crystal & space group & method & D(EF) [per eV per atom] \\
\hline
tetragonal Co-Pd-Sn compound CoPdSn4 & No. 123 & r2SCAN & 0.39 \\
ScRuZn2 & I4/mmm & r2SCAN & 0.34 \\
ScAgIn & P63/mmc & r2SCAN & 0.60 \\
orthorhombic Sc-Pd-Cu-Ga compound Sc2PdCuGa4 & No. 38 & r2SCAN & 0.29 \\
orthorhombic titanium rhodium silicide Ti2Rh5Si & No. 55 & r2SCAN & 0.42 \\
hexagonal titanium palladium arsenide Ti2PdAs2 & No. 194 & r2SCAN & 0.32 \\
orthorhombic Hf-Zr-Sn compound Hf5Zr5Sn6 & No. 38 & r2SCAN & 0.48 \\
tetragonal Cu2Rb3Br2Cl5 & No. 139 & r2SCAN+U+rVV10 & 0.15 \\
hexagonal platinum titanium nitride PtTi3N2 & No. 194 & r2SCAN & 0.43 \\
monoclinic AsP & No. 11 & r2SCAN+rVV10 & 0.059 \\
orthorhombic Hf-Rh-Al compound Hf2Rh5Al & No. 55 & r2SCAN & 0.53 \\
orthorhombic tungsten molybdenum boride WMoB2 & No. 38 & r2SCAN & 0.40 \\
orthorhombic Y-Ni-Pt compound Y6Ni2Pt & No. 71 & r2SCAN & 0.73 \\
tetragonal Ca-Pt-Cu-Ga compound Ca2Pt4CuGa3 & No. 115 & r2SCAN & 0.35 \\
tetragonal Ca-Zr-Zn compound CaZr2Zn3 & No. 123 & r2SCAN & 0.34 \\
hexagonal Hf-Cr-Bi compound Hf6CrBi2 & No. 189 & r2SCAN & 0.55 \\
hexagonal Hf-Zr-Zn-Bi compound Hf3Zr3ZnBi2 & No. 189 & r2SCAN & 0.45 \\
tetragonal lanthanum palladium telluride La4Pd3Te8 & No. 115 & r2SCAN+rVV10 & 0.14 \\
monoclinic Hf-Pd-Au compound HfPdAu6 & No. 12 & r2SCAN & 0.41 \\
eta-Mn3N2 & No. 139 & r2SCAN & 0.28 \\
orthorhombic ruthenium boride Ru3B & No. 63 & r2SCAN & 0.78 \\
orthorhombic barium copper silicide Ba4Cu2Si21 & No. 40 & r2SCAN & 0.17 \\
hexagonal Sc4GeC2As & No. 187 & r2SCAN & 0.19 \\
ZrRhPd & Cm & r2SCAN & 0.42 \\
Zn7Al6 & R-3m & r2SCAN & 0.32 \\
tetragonal Y-Ag-Al compound YAg6Al2 & No. 123 & r2SCAN & 0.43 \\
orthorhombic yttrium indium oxide Y5In2O & No. 62 & r2SCAN & 0.51 \\
tetragonal Mg-In-Ga compound MgIn2Ga & No. 123 & r2SCAN & 0.33 \\
orthorhombic V-Mn-Co compound V4Mn3Co & No. 47 & r2SCAN & 0.53 \\
orthorhombic scandium zirconium arsenide Sc3ZrAs4 & No. 65 & r2SCAN & 0.23 \\
Ca8Ag2Al & C2/m & r2SCAN & 0.60 \\
monoclinic Sr-Ir-Cu compound Sr6IrCu & No. 12 & r2SCAN+rVV10 & 0.67 \\